Simulation summary

- Hf2AlN (R3m): HSE calculated band gap 0.00 eV
- BiNb$_{2}$O$_{10}$Ta (Cm, #8), pressure: 8 GPa: MS2 volume 12.6 Å³/atom
- N$_{2}$PdV (I$\bar{4}$2d, #122): PET-OMat-S (machine-learned potential) elastic constant C44 23.58 GPa, Poisson's ratio (Hill average) 0.435, longitudinal speed of sound in a polycrystal 5.684 km/s, transverse speed of sound in a polycrystal 1.928 km/s, elastic Debye temperature 284.0 K
- O$_{6}$V$_{3}$Zr (R$\bar{3}$, #148): HSE (remark: doubtful: the run may have ended in a false, metastable or unconverged electronic or spin state) energy of formation -2.75 eV/atom
- TiMo3Se5Te3 (Cm), +2.25% biaxial strain in the (100) plane: OFR2 density of states within about 0.4 eV of the Fermi level 0.410 states/eV per atom
- C24H12Br6 (P-1): rVV10 calculated smallest direct gap 1.272 eV
- AlKSSe (P1, #1): r²SCAN mean electron mass 0.31 m_e
- Fe$_{2}$Pt$_{7}$ (Fmmm, #69): GGA-PBEsol lowest optical phonon at the zone centre (negative if imaginary) 90.98 cm⁻¹